First-principles data

According to PBE, hexagonal Ti3Co3Ge2Si (P-62m) has a ΔHf of -0.67 eV per atom. According to PBE+D3(BJ), tetragonal Ga3As2Bi (I-4m2) has a ΔHf of -0.14 eV per atom.